At the SG4 level, a neutral S vacancy in ThAsS (space group P4/nmm) (24-atom cell) shows a density of states within about 0.4 eV of the Fermi level of 0.462 states/eV per atom. At the r2SCAN+D3(BJ) level, a 2D form of ZrPt2Se4Te2 (space group Cm, No. 8) (number of layers: 1) (remark: doubtful) shows an ionization potential of 4.91 eV. At the r2SCAN+SOC level, W substituting for Hf in AlB2-type HfB2 (space group P6/mmm) (1 in 8) shows a density of states within about 0.4 eV of the Fermi level of 0.151 states/eV per atom. At the BEEF-vdW level, Sn2Te3 (space group R-3m, No. 166) shows a density of states within about 0.4 eV of the Fermi level of 0.515 states/eV per atom. At the PBEsol level, BaSr4Ca (space group P4/mmm, No. 123) (remark: without LO-TO splitting) shows a highest zone-center phonon of 132 cm-1. At the r2SCAN level, RbAmO2F2 (space group R-3m) shows a volume of 17.4 Å³/atom. At the LDA level, the (100) face of BaAl2Te4 (space group P4/nbm, No. 125) (4.2 Å slab) shows an electron affinity of 3.46 eV. According to HSE06, Rb3NaW2O8 (space group P-3m1, No. 164) has a calculated widest gap near the Fermi level of 6.495 eV and a calculated gap between filled and empty levels of 6.495 eV. At the HSE06 level, the (11-20) face of GaAl3PSb3 (space group R3m, No. 160) (4.2 Å slab) shows a calculated smallest direct gap of 2.332 eV. At the PBEsol level, the (100) face of TiAl8 (space group I4/mmm, No. 139) (8.6 Å slab) shows a surface energy of 1.14 J/m2. According to r2SCAN+D3(BJ), the (110) face of LiScPdSn (space group F-43m, No. 216) (4.6 Å slab) has a surface energy of 1.43 J/m2. At the LDA level, the neutral Se vacancy in Pb4S3Se (space group Fmm2, No. 42) (32-site supercell, all Δμ = 0 relative to the elemental phases) (remark: doubtful: it includes the strain energy of another functional's geometry) shows a formation energy of 2.47 eV. According to LDA, a 2D form of AuTlBr4 (space group C2/m, No. 12) (4-layer) has an electron affinity of 6.11 eV. At the LDA level, the (110) surface of Pt4PdZn5 (space group P4/mmm) (4.0 Å film) (remark: doubtful: it includes the strain energy of another functional's geometry) shows a surface energy of 2.13 J/m2. At the PBEsol level, the (001) face of TiCuB (space group Cmcm, No. 63) (6.0 Å slab) shows a density of states within about 0.2 eV of the Fermi level of 0.681 states/eV per atom. According to r2SCAN, Ge substituting for Zn in chalcopyrite ZnSnAs2 (space group I-42d) (1 in 8) has a lattice constant a of 5.929 Å, a lattice constant c of 11.73 Å, a mean distance from the doped site to its 4 nearest neighbours of 2.508 Å and a change in volume per atom of 1.893 %. According to r2SCAN, Na at the Ca position (site 1 of 2) in Ca2Al3Si4 (space group P21, No. 4) (on 1 of 8 sublattice sites) has a density of states within about 0.4 eV of the Fermi level of 0.313 states/eV per atom. At the MACE-MPA-0+D3(BJ) (machine-learned potential) level, a 2D form of In2Te3 (space group C2/m, No. 12) (number of layers: 1) shows a cleavage energy of 0.37 J/m2. At the r2SCAN+D3(BJ) level, a neutral O interstitial defect in W2Pt3Pd (space group Pmm2, No. 25) (36-atom supercell) shows a density of states within about 0.4 eV of the Fermi level of 0.498 states/eV per atom. According to r2SCAN+D3(BJ), Ge at the Bi position in Bi2S3O12 (space group C2/c, No. 15) (on 1 of 4 sublattice sites) has a calculated widest gap near the Fermi level of 2.711 eV and a calculated gap between filled and empty levels of 1.291 eV. According to PBEsol, the neutral Co vacancy in Nb2RhCo (space group P4/mmm, No. 123) (32-atom supercell) has a density of states within about 0.4 eV of the Fermi level of 1.020 states/eV per atom. According to rVV10, FeNb2S6 (space group Cm, No. 8) has a volume of 18.8 Å³/atom. According to r2SCAN-L, SrCaPt2SiGe5 (space group Amm2, No. 38) (remark: doubtful: it includes the strain energy of another functional's geometry) has a formation energy of -0.56 eV/atom. At the AM05 level, a neutral O vacancy (site 3 of 5) in SrPb3Ti4O12 (space group Amm2) (40-atom cell, from the pure elements) (remark: doubtful: it includes the strain energy of another functional's geometry) shows a formation energy of 5.27 eV. According to PBEsol, SrAg5In (space group I-4m2, No. 119) has a lowest optical phonon at the zone centre (negative if imaginary) of 63.73 cm⁻¹. According to PET-OMAD-S (machine-learned potential), neutral interstitial Y in La3Y2Sn3 (space group P63/mcm, No. 193) (32-site supercell, all Δμ = 0 relative to the elemental phases) has a formation energy of 0.93 eV. At the HSE06 level, BaCaGeS4 (space group P21/m, No. 11) shows a calculated widest gap near the Fermi level of 3.579 eV and a calculated gap between filled and empty levels of 3.579 eV. According to r2SCAN, the neutral S vacancy (site 2 of 4) in a sheet of Hf4ZrS8Te2 (30-site supercell, all Δμ = 0 relative to the elemental phases) has a formation energy of 3.98 eV. At the r2SCAN level, the neutral Te vacancy (4-fold site) in Cs2Te3 (space group Immm, No. 71) (35-site supercell, μ_Cs at the Cs-rich limit) shows a formation energy of 0.06 eV. At the HSE06 level, the (010) face of Mo2P3As (space group Cm, No. 8) (6.3 Å slab) shows a density of states within about 0.2 eV of the Fermi level of 0.543 states/eV per atom. According to LDA, the (100) face of PtCu3 (space group I4/mmm, No. 139) (3.7 Å slab) (remark: doubtful: it includes the strain energy of another functional's geometry) has a surface energy of 2.13 J/m2. At the PBEsol level, the (100) surface of DyRuAsO (space group P4/nmm) (4.0 Å film) shows a calculated band gap of 0.00 eV.